Computed values

[r2SCAN+rVV10] monoclinic K2Ag2ThSe4 (C2/m): mass density = 5.71 g/cm^3, E_compound − E_competing phases = -14 meV per atom, cohesive energy per atom = 4.10 eV per atom
[r2SCAN] tetragonal ReCu5AgBe3 (P4mm): mass density = 9.42 g/cm^3, cohesive energy per atom = 4.11 eV per atom, electronic DOS g(E_F) = 0.386 per eV per atom
[r2SCAN] tetragonal MgAg2SiPo4 (I-4): mass density = 6.63 g/cm^3, E_compound − E_competing phases = 90 meV per atom, cohesive energy per atom = 2.72 eV per atom
[r2SCAN] tetragonal diplatinum silicide: mass density = 14.99 g/cm^3, E_compound − E_competing phases = -73 meV per atom, cohesive energy per atom = 6.11 eV per atom, electronic DOS g(E_F) = 0.23 per eV per atom [experiment: density 16.268 g/cm³ (X-ray)]
[r2SCAN] LiBaYMg2Ag2Sb4 (P21/m): mass density = 5.56 g/cm^3, E_compound − E_competing phases = 54 meV per atom, cohesive energy per atom = 3.20 eV per atom
[PBEsol] tetragonal Sc2AlSi2 (P4/mbm): mass density = 3.38 g/cm^3, E_compound − E_competing phases = -26 meV per atom, electronic DOS g(E_F) = 0.34 per eV per atom
[r2SCAN+U] tetragonal TiW2O6 (P42/mnm): mass density = 8.38 g/cm^3, E_compound − E_competing phases = 15 meV per atom
[r2SCAN] Cs2CaH4 (I4/mmm): mass density = 3.14 g/cm^3, E_compound − E_competing phases = -5 meV per atom, cohesive energy per atom = 2.28 eV per atom
[PBEsol] tetragonal HfTaN (P4/nmm): mass density = 14.93 g/cm^3, E_compound − E_competing phases = 47 meV per atom, electronic DOS g(E_F) = 0.49 per eV per atom
[r2SCAN] hexagonal W5Mo4Re3C12 (P-6): mass density = 13.54 g/cm^3, E_compound − E_competing phases = 10 meV per atom, cohesive energy per atom = 7.48 eV per atom, electronic DOS g(E_F) = 0.17 per eV per atom
[PBEsol] tetragonal Ca5Ge3 (I4/mcm): mass density = 3.27 g/cm^3, E_compound − E_competing phases = -3 meV per atom, electronic DOS g(E_F) = 0.44 per eV per atom [experiment: density 3.16 g/cm³ (Cr5B3 type, single crystal, X-ray density)]
[r2SCAN+rVV10] orthorhombic CaMg2Sb2 (Fdd2): mass density = 3.67 g/cm^3, E_compound − E_competing phases = 157 meV per atom, cohesive energy per atom = 3.01 eV per atom [experiment: CaMg2Sb2 (Al2CaSi2 type, P-3m1): density 3.95 g/cm³ (direct density measurement)]